Simulation summary

orthorhombic strontium platinum oxide (SrPtO3) in #74
functional: MACE-MPA-0 (machine-learned potential)
remark: without LO-TO splitting
highest Γ-point phonon frequency: 517 cm-1

cubic dimagnesium silicate (Mg2SiO4) in #227, +3% uniaxial strain along [111], other dimensions held
functional: PBEsol
calculated electronic band gap: 4.52 eV
experiment: unstrained Mg2SiO4 (forsterite, Pnma): band gap = 8.7 eV (300 K, normal-incidence specular reflectance)

hexagonal close-packed elemental ruthenium, +1.5% uniaxial strain along [11-20]
functional: EAM (force field)
remark: without LO-TO splitting
highest Γ-point phonon frequency: 335 cm-1

Rb2NaTiOF5 in I4mm
functional: r2SCAN+D3(BJ)
ΔE_f: -3.34 eV/atom

tetragonal La-Ga-Al compound LaGa2Al2 in #139
functional: HISS
calculated electronic band gap: 0.00 eV

tetragonal Zr-Nb-Bi compound ZrNbBi in #139
functional: optB88-vdW
DOS within ~0.2 eV of E_F: 0.623 states/eV per atom

rhombohedral strontium cadmium oxide (SrCdO2) in #166
functional: PBEsol
remark: without LO-TO splitting
highest Γ-point phonon frequency: 429 cm-1

monoclinic Pb5S4Se in #12
functional: HSE06
volume: 27.1 A^3/atom

HfZrSn2Se4Te4 in C2/m
functional: r2SCAN
DOS within ~0.4 eV of E_F: 0.165 states/eV per atom

tetragonal Mg-Al-Sn compound Mg4AlSn in #123
functional: PET-MAD-S 1.6 (machine-learned potential)
B_0: 42 GPa

Cd3Pt6CoNi2 in C2/m
functional: MACE-MPA-0 (machine-learned potential)
volume: 15.5 A^3/atom

cubic trivanadium silicide (V3Si) in #221
functional: PBEsol+DMFT
calculated electronic band gap: 0.00 eV
experiment: V3Si (Pm-3n): band gap = 0 eV (a metal, no gap)

monoclinic magnesium tantalum niobium nitride (Mg4TaNbN6) in #5
functional: DD-r2SCANH
calculated electronic band gap: 2.95 eV

LaRuGeN in P4/nmm
functional: PBEsol
crystal density: 7.969 g cm⁻³
average nearest-neighbor distance ⟨d_NN⟩: 2.136 Å
length of lattice vector a: 3.995 Å
unit-cell edge length c: 8.529 Å
mean Ru-site bond distance (CN = 4): 2.403 Å

rhombohedral Ti-Hf compound TiHf4 in #166
functional: HSE06
remark: doubtful: it includes the strain energy of another functional's geometry
ΔE_f: 0.19 eV/atom

monoclinic barium platinum antimonide (BaPtSb2) in #10
functional: HSE06
Debye temperature derived from elastic moduli: 188.4 K